Simulation summary

PBEsol gives Al2MgBa2O6 in R-3m an electron effective mass m* of 0.37 m_e.
HSE06 predicts that AlCuPdRh in F-43m (+2% biaxial strain in the (111) plane) has an atomic volume of 13.6 Å^3/atom.